Simulation summary

[PET-OMat-S (machine-learned potential)] cobalt nickel silicide CoNi3Si8 [Pm-3m], Au replacing Ni (Au_Ni), 1 out of 6: ΔE_sub = 2.24 eV
[LDA] 3R-tungsten disulfide, In replacing W (In_W), 1 out of 16 (remark: doubtful: it includes the strain energy of another functional's geometry): ΔE_sub = 5.40 eV